Calculated properties

At the r²SCAN+rVV10 level, Cd5Se4S (P3m1) shows a bulk elastic modulus of 55 GPa.
At the r²SCAN+rVV10 level, TaW8 (I4/mmm) shows a bulk elastic modulus of 312 GPa.
According to DFT (r2SCAN), IrMoSi (Pnma) has a bulk elastic modulus of 275 GPa.
According to DFT (r2SCAN), GeO4Si (P3121) has a bulk elastic modulus of 42 GPa.
At the r²SCAN+D4 level, NbTe3 (Cmcm) shows a bulk elastic modulus of 40 GPa.
At the r²SCAN+rVV10 level, BaCsSe4V (P21/m) shows a bulk elastic modulus of 19 GPa.
At the DFT (r2SCAN) level, Sc2Si (Pnma) shows a bulk elastic modulus of 85 GPa.
At the r²SCAN+rVV10 level, Cd3InSbTe3 (R3m) shows a bulk elastic modulus of 42 GPa.
At the r²SCAN+rVV10 level, SeSi8Te7 (R3m) shows a bulk elastic modulus of 41 GPa.
At the r²SCAN+U level, Li4Mn3O7 (P-1) shows a bulk elastic modulus of 109 GPa.
At the DFT (r2SCAN) level, BaBe3O4 (P-62c) shows a bulk elastic modulus of 144 GPa.
According to r²SCAN+U, Cr8Cu7O32V (P-1) has a bulk elastic modulus of 85 GPa.